Gold in an interstitial position (Au_i) in 3C-SiC (F-43m) (+1 charge state, 1 × 10²⁰ defects per cm³, excluding phonon scattering by free carriers) was studied in PBEsol (partly with r²SCAN force constants) + T-matrix and Boltzmann transport (remark: the same calculation in r2SCAN missed its lab check on dopants that give free carriers; the defect's scattering is probably a little low; from a small supercell, whose images affect the defect strongly), where its average phonon-defect scattering rate at 2 THz equals 240 ns⁻¹, its average phonon-defect scattering rate at 3 THz equals 450 ns⁻¹, its average phonon-defect scattering rate at 4 THz equals 67 ns⁻¹, its average phonon-defect scattering rate at 6 THz equals 61 ns⁻¹, its average phonon-defect scattering rate at 8 THz equals 170 ns⁻¹ and its average phonon-defect scattering rate at 12 THz equals 220 ns⁻¹.